Computed values

(11-20) CoPdNi2 surface (R3m), film thickness 7.7 Å / hybrid DFT (HSE06) (remark: doubtful: the run may have ended in a false, metastable or unconverged electronic or spin state) / magnetization M: 1.02 μB per atom
In8P5As3 (Cm), Fe substituting for In (site 5 of 6), 1 in 16 / GW (G0W0@r²SCAN) (remark: doubtful: the step to a band edge, which was taken from another method's bands, may not hold here) / theoretical widest band gap in the vicinity of the Fermi level: 0.740 eV / theoretical gap between the highest occupied and lowest unoccupied levels: 0.740 eV
RbCrC2O6 (R-3), Si_C, 1-in-8 replacement / hybrid DFT (HSE06) / a: 4.856 Å / c lattice constant: 19.35 Å / mean dopant-site bond length (CN = 3): 1.562 Å / relative change in volume per atom: 2.240 %
(11-20) ordered Mg0.25Zn0.75Se0.75Te0.25 surface (P3m1), film thickness 6.2 Å / HISS / ionisation energy: 6.43 eV